compound	symmetry	system	functional	volume [Å³ per atom]
Sc4TiCd5	P4/mmm	(110) in-plane biaxial strain of +0.5%	PET-OMat-S (machine-learned potential)	21.7